Q: What does B1WC give for CdB2GeO6 (R-3) (on the lattice of MgB2GeO6)?
A: The theoretical E_gap is 6.14 eV.

Task: estimate the DFT-r2SCAN result for MgPb₂HgTe₄ (No. 10).
Answer: cell volume per atom 31.1 A^3/atom